Simulation summary

compound & space group & case & method & remark & VBM depth below vacuum [eV] & observed \\
\hline
SnGeO4 & P21/c & (001) surface, 7.4 Å film & PBEsol & - & 7.4 & - \\
BrI$_{2}$Na$_{3}$ & P-6m2, no. 187 & (11-20) facet, 6.5-Å-thick slab & r²SCAN+D4 & - & 6.2 & - \\
As$_{2}$B$_{3}$Sb & P3m1, no. 156 & (11-20) facet, 3.5-Å-thick slab & HSEsol & - & 5.8 & - \\
Ce$_{2}$O$_{6}$Zr & P-3m1, no. 164 & (10-10) facet, 13.0-Å-thick slab & PBEsol & - & 5.4 & - \\
Al2PSb & R3m & (11-20) surface, 14.4 Å film & HSE06 & - & 5.2 & - \\
NbScSi$_{2}$ & Pmn2$_{1}$, no. 31 & (100) facet, 3.7-Å-thick slab & HSE06 & doubtful: the step to a band edge, which was taken from another method's bands, may not hold here & 4.2 & - \\
thortveitite (O$_{7}$Sc$_{2}$Si$_{2}$) & - & (110) facet, 5.1-Å-thick slab & PBE & - & 6.9 & - \\
AsGa$_{2}$N & Cm, no. 8 & (010) facet, 16.0-Å-thick slab & HSE06@PBE & - & 5.6 & - \\
CGeSi$_{2}$ & Pmn2$_{1}$, no. 31 & (100) facet, 9.7-Å-thick slab & PBE & - & 5.0 & - \\
rutile GeO2 & P42/mnm & (110) surface, 15.9 Å film & LDA & - & 8.1 & - \\
black As & - & 2D sheet, 3-layer & r²SCAN+D3(BJ) & - & 4.5 & - \\
O3-NaCoO2 & R-3m & (11-20) surface, 10.1 Å film & r²SCAN+rVV10 & - & 3.7 & - \\
ordered AlP$_{0.5}$As$_{0.5}$ & R3m, no. 160 & (11-20) facet, 7.9-Å-thick slab & HSE06@PBE & - & 6.0 & - \\
anatase O$_{2}$Ti & I4$_{1}$/amd, no. 141 & (110) facet, 4.0-Å-thick slab & HSE06 & - & 7.0 & O2Ti (anatase, I41/amd): ionisation energy = 7.3 eV (valence band maximum relative to vacuum) \\
rutile HfO$_{2}$ & - & (100) facet, 12.0-Å-thick slab & r2SCAN & - & 8.1 & - \\
Pt$_{2}$S$_{4}$Se$_{2}$Zr & - & 2D sheet & MS2 & - & 6.1 & - \\